Calculated properties

- W2MoN3 (space group #38), (010) biaxial strain, ε = +1.5%: GGA-PBE volume 10.5 Å³ per atom
- In3P2As (space group P3m1): DFT-LDA volume 25.5 Å³ per atom
- Pb5C3Ge2 (space group #160), pressurized to 2.5 GPa: MACE-MPA-0 (machine-learned potential) volume 22.4 Å³ per atom
- MoTaSi2 (space group Pmm2), at 2.5 GPa: r²SCAN volume 14.7 Å³ per atom
- ordered Hf0.5Ti0.5NbO4 (space group #35): PET-OMat-S (machine-learned potential) volume 12.1 Å³ per atom
- CsCl-type SiRu: optB88-vdW volume 12.8 Å³ per atom
- Ir3Co7 (space group #156): GGA-PBEsol (remark: doubtful: the run may have ended in a false, metastable or unconverged electronic or spin state) volume 11.7 Å³ per atom
- NaLaTi2O6 (space group #123): GGA-PBE volume 11.9 Å³ per atom